DFT results

HSE06 hybrid DFT predicts that HgF (I4/mmm) has a theoretical lowest direct bandgap of 3.473 eV. r2SCAN meta-GGA gives BaPbTi2O6 (barium lead titanium oxide) (Fm-3m, #225) a theoretical lowest direct bandgap of 2.301 eV.